{"formula": "CuSrSbOSe2", "sg": "P21/m, #11", "case": "(100) slab, top layer Se, then Sb, from the bulk band edges", "xc": "HSE06", "E_vac − E_VBM [eV]": 5.66}